Au3LiZn2 (P4/mmm, #123)
functional: mBEEF
DOS near EF (about ±0.4 eV): 0.249 states/eV per atom

In2Ge2Ga2Te3Se3 (Amm2, #38)
functional: PET-MAD-S 1.6 (machine-learned potential)
cell volume per atom: 25.6 Å³ per atom

CaGa2Se4 (P-42m, #111)
functional: r2SCAN meta-GGA
lowest ω_opt(Γ) (< 0 if imaginary): 64.41 cm-1

MgAu2Se4 (I41/a, #88)
functional: PBEsol0
cell volume per atom: 21.5 Å³ per atom

YCuRh2C (P4/mmm, #123)
functional: MS1
DOS near EF (about ±0.2 eV): 0.540 states/eV per atom

MoNbRuCu (P2/m, #10)
functional: WC
DOS near EF (about ±0.2 eV): 0.726 states/eV per atom
Fermi velocity averaged over the Fermi surface: 4.464 10⁵ m/s
intraband plasma frequency ωp (isotropic average): 5.951 eV
⟨ρλ⟩ (orientational average): 7.893 10⁻¹⁶ Ω m²

Ga2GeTe (I-42d, #122), +1% biaxial strain in the (001) plane
functional: CAM-B3LYP
cell volume per atom: 27.1 Å³ per atom

Ti3Sn (Pm-3m, #221), +1.6% biaxial strain in the (001) plane, other dimensions held
functional: r2SCAN meta-GGA
lowest ω_opt(Γ) (< 0 if imaginary): 148.9 cm-1

chalcopyrite-type CuPN2, -2.4% biaxial strain in the (110) plane
functional: DFT (PBEsol)
lowest ω_opt(Γ) (< 0 if imaginary): 107.0 cm-1
⟨ε∞⟩: 6.841
polarization-averaged long-wavelength refractive index: 2.615

Mg2HgZnTe4 (Pmm2, #25)
functional: r2SCAN+D3(BJ)
remark: doubtful: it includes the strain energy of another functional's geometry
enthalpy of formation: -0.67 eV/atom

BaSrCdAs2 (Cmc21), -1% biaxial strain in the (001) plane
functional: HSE06 hybrid DFT
longest Sr–neighbour distance in the first coordination sphere: 3.626 Å
out-of-plane strain normal to (001): 1.037 %

SnSi6C (P3m1)
functional: DFT (PBEsol)
remark: without LO-TO splitting
highest Γ-point phonon frequency: 580 cm-1

Cd2HgZnS4 (P-4m2, #115)
functional: AM05
remark: doubtful: it includes the strain energy of another functional's geometry
enthalpy of formation: -0.50 eV/atom

Mg3CdS4 (P-43m, #215), -2.25% uniaxial strain along [001]
functional: HSE06 hybrid DFT
theoretical band-gap energy: 3.71 eV

YGaN2 (P-4m2, #115)
functional: GLLB-SC
effective mass of electrons: 0.24 mₑ

SnCd3SSe3 (R3m, #160), at 1.5 GPa
functional: HSE06 hybrid DFT
theoretical band-gap energy: 0.00 eV